First-principles data

## BiInBr6, sheet
PBE results
conduction band minimum below the vacuum level: 4.11 eV

## SnSb2Te4, sheet, -1.2% biaxial strain in its plane
PBE results
conduction band minimum below the vacuum level: 4.13 eV

## GeSSe, free-standing 2D crystal
PBE results
conduction band minimum below the vacuum level: 5.39 eV

## WSe$_2$ (tungsten(IV) selenide), free-standing 2D crystal, on the lattice of WS2
PBE results
conduction band minimum below the vacuum level: 3.48 eV